Computed values

Crystal  System  Method  Remark  Result
gaseous MgH(OMe)  name: hydrido(methoxo)magnesium  ωB97M-V//ωB97X-D3(BJ)  -  Mg 3s character of the excess-electron orbital in the relaxed anion 41 %; H 1s character of the excess-electron orbital in the relaxed anion 14 %; fraction of the relaxed anion's excess-electron orbital outside the occupied free-atom shells 42 %; root-mean-square orbital radius r_rms of the excess electron (relaxed anion) 2.7 Å
gaseous Mg(iPr-amd)  name: (N,N'-diisopropylacetamidinato)magnesium  ωB97M-V//ωB97X-D3(BJ)  -  Mg 3s character of the excess-electron orbital in the relaxed anion 71 %; N 2p character of the excess-electron orbital in the relaxed anion 6 %; fraction of the relaxed anion's excess-electron orbital outside the occupied free-atom shells 18 %; root-mean-square orbital radius r_rms of the excess electron (relaxed anion) 2.6 Å
gaseous Mg(NH2)(NEt2)  name: amido(diethylamido)magnesium  ωB97M-V//ωB97X-D3(BJ)  -  Mg 3s character of the excess-electron orbital in the relaxed anion 51 %; N 2s character of the excess-electron orbital in the relaxed anion 5 %; N 2p character of the excess-electron orbital in the relaxed anion 5 %; fraction of the relaxed anion's excess-electron orbital outside the occupied free-atom shells 36 %; root-mean-square orbital radius r_rms of the excess electron (relaxed anion) 2.7 Å
gaseous Mg(NMe2)(OH)  name: (dimethylamido)(hydroxo)magnesium  ωB97M-V//ωB97X-D3(BJ)  -  Mg 3s character of the excess-electron orbital in the relaxed anion 54 %; fraction of the relaxed anion's excess-electron orbital outside the occupied free-atom shells 34 %; root-mean-square orbital radius r_rms of the excess electron (relaxed anion) 2.7 Å
gaseous MgH(vinyl)  name: hydrido(vinyl)magnesium  ωB97M-V//ωB97X-D3(BJ)  -  Mg 3s character of the excess-electron orbital in the relaxed anion 37 %; H 1s character of the excess-electron orbital in the relaxed anion 12 %; C 2p character of the excess-electron orbital in the relaxed anion 4 %; fraction of the relaxed anion's excess-electron orbital outside the occupied free-atom shells 43 %; root-mean-square orbital radius r_rms of the excess electron (relaxed anion) 2.8 Å
gaseous MgCpH  name: (cyclopentadienyl)hydridomagnesium  ωB97M-V//ωB97X-D3(BJ)  more diffuse functions might bind the anion more; the ion is at best metastable  Mg 3s character of the excess-electron orbital in the relaxed anion 36 %; H 1s character of the excess-electron orbital in the relaxed anion 11 %; fraction of the relaxed anion's excess-electron orbital outside the occupied free-atom shells 48 %; root-mean-square orbital radius r_rms of the excess electron (relaxed anion) 3.4 Å
gaseous MgEt2  name: diethylmagnesium  ωB97M-V//ωB97X-D3(BJ)  -  Mg 3s character of the excess-electron orbital in the relaxed anion 40 %; C 2p character of the excess-electron orbital in the relaxed anion 11 %; C 2s character of the excess-electron orbital in the relaxed anion 6 %; fraction of the relaxed anion's excess-electron orbital outside the occupied free-atom shells 43 %; root-mean-square orbital radius r_rms of the excess electron (relaxed anion) 3.2 Å
gaseous MgH(OiPr)  name: hydrido(isopropoxo)magnesium  ωB97M-V//ωB97X-D3(BJ)  -  Mg 3s character of the excess-electron orbital in the relaxed anion 41 %; H 1s character of the excess-electron orbital in the relaxed anion 14 %; fraction of the relaxed anion's excess-electron orbital outside the occupied free-atom shells 41 %; root-mean-square orbital radius r_rms of the excess electron (relaxed anion) 2.7 Å
gaseous Mg(CF3)2  name: bis(trifluoromethyl)magnesium  ωB97M-V//ωB97X-D3(BJ)  -  Mg 3s character of the excess-electron orbital in the relaxed anion 54 %; C 2s character of the excess-electron orbital in the relaxed anion 10 %; C 2p character of the excess-electron orbital in the relaxed anion 7 %; fraction of the relaxed anion's excess-electron orbital outside the occupied free-atom shells 27 %; root-mean-square orbital radius r_rms of the excess electron (relaxed anion) 2.2 Å
gaseous Mg(SH)2  name: bis(sulfanyl)magnesium  ωB97M-V//ωB97X-D3(BJ)  -  Mg 3s character of the excess-electron orbital in the relaxed anion 56 %; S 3p character of the excess-electron orbital in the relaxed anion 15 %; fraction of the relaxed anion's excess-electron orbital outside the occupied free-atom shells 26 %; root-mean-square orbital radius r_rms of the excess electron (relaxed anion) 2.5 Å
gaseous Mg(OEt)2  name: diethoxomagnesium  ωB97M-V//ωB97X-D3(BJ)  -  Mg 3s character of the excess-electron orbital in the relaxed anion 59 %; O 2p character of the excess-electron orbital in the relaxed anion 5 %; fraction of the relaxed anion's excess-electron orbital outside the occupied free-atom shells 30 %; root-mean-square orbital radius r_rms of the excess electron (relaxed anion) 2.5 Å